DFT results

Tetrakis(dimethylamido)hafnium adsorbed on a full inhibitor layer of CF3C2H4SH (bound by CF3C2H4SH + OH* → C3H4SF3* + H2O; 3.3 per nm²) on a-HfO$_2$ with a surface OH coverage of 6.7 per nm² (lateral cell area: 1.19 nm²) was studied in transition-state theory on rev-vdW-DF2//r2SCAN+rVV10 (remark: not checked against measurements; one patch of a glass that a learned potential made; with estimated vibrations), where its log10 of the rate constant of molecular desorption in s⁻¹ (150 °C) equals 12.2.